{"compound": "Co2 Ge4 La1 Y1", "space_group": "Amm2", "method": "r²SCAN", "elastic constant C11 [GPa]": 179, "elastic constant C12 [GPa]": 57.9, "elastic constant C13 [GPa]": 84.9, "elastic constant C22 [GPa]": 163, "elastic constant C23 [GPa]": 68.2, "elastic constant C33 [GPa]": 165}
{"compound": "Rh3 Sn5 Tb2", "space_group": "Cmc2₁", "method": "r²SCAN", "formation energy [eV per atom]": -0.77}
{"compound": "MnRh6Zn5", "space_group": "Cmmm", "method": "r²SCAN", "elastic constant C11 [GPa]": 327, "elastic constant C12 [GPa]": 92.8, "elastic constant C13 [GPa]": 156, "elastic constant C22 [GPa]": 323, "elastic constant C23 [GPa]": 158, "elastic constant C33 [GPa]": 262}
{"compound": "Fr2NaYbF6", "space_group": "Fm-3m", "method": "r²SCAN", "spontaneous magnetization [T]": 0.062}
{"compound": "Co1 Ir1 Mg1", "space_group": "Imma", "method": "r²SCAN", "R(450 nm) [%]": 60, "R(550 nm) [%]": 62, "R(633 nm) [%]": 61, "R(650 nm) [%]": 61}
{"compound": "Ce1 Mg1", "space_group": "P4/mmm", "method": "r²SCAN", "nearest-neighbour Ce–Mg distance [Å]": 3.39}
{"compound": "Ag1 Au1 Cu2", "space_group": "P4/mmm", "method": "r²SCAN", "product of resistivity and electron mean free path along the least favourable axis [×10⁻¹⁶ Ω m²]": 9.13}
{"compound": "Ce1 Li2 Rb2 S4", "space_group": "C2/m", "method": "r2SCAN+rVV10 shifted to the HSE06 gap", "theoretical absorption onset relative to the band gap [eV]": 0.39, "threshold energy for direct absorption of 10 per micrometer [eV]": 2.87, "α_dir(589 nm) [per μm]": 0.00, "η_max of an ideal 0.5 μm thick solar cell (direct transitions only) [%]": 9.0}
{"compound": "ScIn2F6", "space_group": "P-1", "method": "r²SCAN", "Sc-site V_zz [×10²¹ V/m²]": 2.56, "electric field gradient asymmetry η at the scandium nucleus": 0.64, "absolute value of the nuclear quadrupole coupling constant of scandium [MHz]": 13.6, "highest Sc NQR frequency [MHz]": 2.79, "In-site V_zz [×10²¹ V/m²]": -13.9, "electric field gradient asymmetry η at the indium nucleus": 0.53}
{"compound": "Al2 Fe1 S1 Se3", "space_group": "P1", "method": "r²SCAN", "dE_g/dP [meV/GPa]": -12.4, "theoretical change in band gap per unit volumetric strain [eV]": 0.54, "theoretical slope of the minimum direct gap vs. ln(V/V_0) [eV]": 0.35, "d(log moment)/d(log volume)": 0.06, "bulk modulus B [GPa]": 43.2}
{"compound": "CaRh3ZnSi", "space_group": "P-6m2", "method": "r²SCAN", "number of electrons in occupied 4d states per Rh atom": 8.6, "occupied Rh 4d band center relative to the Fermi level [eV]": -2.27, "number of electrons in occupied 3d states per Zn atom": 9.9, "occupied Zn 3d band center relative to the Fermi level [eV]": -7.09, "number of electrons in occupied 3p states per Si atom": 2.7, "occupied Si 3p band center relative to the Fermi level [eV]": -3.95}
{"compound": "Ag2 Ba1 Sb2", "space_group": "P4/nmm", "method": "r2SCAN+rVV10", "electronic density of states N(E_F) with SO coupling [per eV per atom]": 0.33}